Simulation summary

Q: What does r²SCAN give for rock-salt CaSe [#225] (temperature: 300, carriers: holes, doping: 19)?
A: The AMSET hole mobility along the second-best axis at 300 K is 25 cm² V⁻¹ s⁻¹, the relative contribution of polar optical phonons to hole scattering in the pure crystal at 300 K is 98 %, the inverse hole lifetime due to polar phonons in the impurity-free crystal at 300 K is 103.2 per ps, the AMSET-calculated mobility at 300 K for a hole concentration of 10¹⁹ cm⁻³ is 44 cm² V⁻¹ s⁻¹, the σ (p = 10¹⁹ cm⁻³, 300 K, AMSET) is 71 S/cm and the p-type PF_max (AMSET, best axis, 300 K) is 13.9 μW/(cm K²).

Q: What does r²SCAN give for SnCd15Ge16N32 [#1] (temperature: 300, carriers: holes, doping: 19)?
A: The AMSET hole mobility along the second-best axis at 300 K is 3 cm² V⁻¹ s⁻¹, the relative contribution of polar optical phonons to hole scattering in the pure crystal at 300 K is 37 %, the inverse hole lifetime due to polar phonons in the impurity-free crystal at 300 K is 46.8 per ps, the AMSET-calculated mobility at 300 K for a hole concentration of 10¹⁹ cm⁻³ is 3 cm² V⁻¹ s⁻¹, the σ (p = 10¹⁹ cm⁻³, 300 K, AMSET) is 5 S/cm and the p-type PF_max (AMSET, best axis, 300 K) is 14.9 μW/(cm K²).